Calculated properties

| Formula | Space group | System | Theory | Bader charge on Sb in the most stable configuration [e] | Magnetic moment of the antimony atom in the minimum-energy configuration [μ_B] | ΔV_rel (ground state) [Å³] | Nearest antimony-cobalt separation in the lowest-energy state [Å] | Nearest antimony-silicon separation in the lowest-energy state [Å] |
|---|---|---|---|---|---|---|---|---|
| cubic Co1 Si2 | Fm-3m | Sb diffusion via vacancies, on Si's site, paired with a vacancy of Si | DFT (r2SCAN) | 0.30 | 0 | 5.4 | 2.38 | 2.75 |